1. hexagonal InGaO3 (P63/mmc), at 6 GPa: DFT (LDA) average electron effective mass 0.21 mₑ
2. Ga5AlP6 (Cm), -1% [010] uniaxial strain: PBE+D3 (remark: doubtful) average electron effective mass 0.33 mₑ
3. Ta3VO10 (Amm2), (001)-plane biaxial strain: +1.6%: DFT-PBEsol (remark: doubtful) average electron effective mass 1.22 mₑ
4. defect stannite ZnIn2Se4 (I-42m): DFT-PBE average electron effective mass 0.11 mₑ
5. CsRbSiBrI5 (Imm2): DFT-r2SCAN average electron effective mass 0.33 mₑ
6. TiSi2O6 (C222): DFT-r2SCAN (remark: doubtful) average electron effective mass 3.61 mₑ
7. CdZnO2 (R-3m), in the unit cell of MgZnO2: DFT-r2SCAN average electron effective mass 0.23 mₑ
8. Na2TaAsO6 (R-3): DFT-PBEsol average electron effective mass 0.44 mₑ
9. monoclinic HfO2 (P21/c), -4.5% biaxial strain in the (010) plane: DFT-PBE average electron effective mass 1.07 mₑ
10. YSc3AlInN6 (Pmm2), +0.8% [100] uniaxial strain: DFT-PBEsol average electron effective mass 0.35 mₑ
11. Zn4Sn2SiGeN8 (P1), -1% biaxial strain in the (001) plane: PW91 average electron effective mass 0.16 mₑ
12. zinc-blende ZnS, +1.6% [001] uniaxial strain: SCAN average electron effective mass 0.19 mₑ; vs measured: unstrained ZnS (zincblende, F-43m): electron mass 0.34 m_e (average mass at zone centre)